Computed values

Crystal & Symmetry & Case & Functional & Enthalpy of formation [eV/atom] \\
\hline
As2AuY & No. 129 & without spin polarization & r²SCAN & -0.82 \\